Simulation summary

Task: estimate the PBE+D2 result for MoSeTe [P3m1] (P3m1 order with 7% unlike pairs) (remark: doubtful: it includes the strain energy of another functional's geometry).
Answer: energy relative to the P-6m2 order -2.280 meV/atom

Task: estimate the HSE06 result for GeTiO₄ [P-3m1] (P-3m1 order with 62% unlike pairs) (remark: doubtful: it includes the strain energy of another functional's geometry).
Answer: energy relative to the P-6m2 order 15.51 meV/atom

Q: What does PBE give for Mo₂SSe₃ [P3m1] (remark: doubtful: it includes the strain energy of another functional's geometry)?
A: The energy relative to the P-6m2 order is -2.593 meV/atom.

Task: estimate the r2SCAN result for Mo₂HfN₃ [P-3m1] (remark: doubtful: it includes the strain energy of another functional's geometry).
Answer: energy relative to the P-6m2 order -13.33 meV/atom

Task: estimate the PBE+D3(BJ) result for MoSSe [P-3m1].
Answer: energy relative to the P-6m2 order -2.290 meV/atom